DFT results

We ran DFT-HSE06 on a neutral Pd vacancy defect (Vac_{Pd}) (site 1 of 5) in Zr-Pd-In compound ZrPd14In in #123 (32 atoms per supercell) and found that its density of states within about 0.4 eV of the Fermi level is 0.701 states/eV per atom.
We ran DFT-PBEsol on ZrTiCu2Si4 (zirconium titanium copper silicide) in #99 and found that its density of states within about 0.4 eV of the Fermi level is 0.408 states/eV per atom.
We ran r2SCAN+rVV10 on Pt-site Al (Al_{Pt}) in orthorhombic PtSi in #62 (sublattice concentration 1/16) (remark: doubtful) and found that its density of states within about 0.4 eV of the Fermi level is 0.239 states/eV per atom.
We ran DFT (LDA) on As substituting for Te (site 2 of 2) in Pt3Se4Te2 in R3 (1 in 8) and found that its density of states within about 0.4 eV of the Fermi level is 0.318 states/eV per atom.
When Cd substituting for Sb in Sc4BiSb2 in I-42d (1 in 8) is calculated with DFT-r2SCAN, the density of states within about 0.4 eV of the Fermi level is 0.935 states/eV per atom.
We ran r2SCAN+SOC on a neutral native Sb interstitial (Sb_{i}) in Nb4GeC2Sb in #187 (32 atoms per supercell) and found that its density of states within about 0.4 eV of the Fermi level is 0.441 states/eV per atom.
We ran HSE12s on Zn substituting for Al in BaSrPdAl in R3m (1 in 7) and found that its density of states within about 0.4 eV of the Fermi level is 0.764 states/eV per atom.
When Sc5Pd4Si6 in C2/m is calculated with AM05, the density of states within about 0.4 eV of the Fermi level is 0.346 states/eV per atom.